DFT-r2SCAN run on oxygen vacancy with an added hydrogen atom near the interface of monoclinic HfO2(001) deposited on amorphous SiO2, defect depth 2.5 Å from interface 1, host m-HfO2 (remark: one site in one model; includes a wider rearrangement of the stack; not checked against measurements) finished: binding energy (positive if bound) relative to interstitial H 4.7 Å into the monoclinic HfO2 (Fermi level at the CBM of monoclinic HfO2) = 0.82 eV